DFT results

- LiNa3C2O6 (space group Cm): MACE-MPA-0+D3(BJ) (machine-learned potential) (remark: doubtful: the cell and its end members may not have kept one structure) ΔH_mix relative to Na2CO3 (C2/m) and Li2CO3 (C2/m) 29.04 meV/atom